DFT results

Crystal, Symmetry, Theory, Remark, Enthalpy of mixing ΔH_mix from the I4/mmm end members TiAl₃ and TaAl₃ [meV atom⁻¹]
TaTiAl6, Cmmm, LDA, doubtful: it includes the strain energy of another functional's geometry, -5.970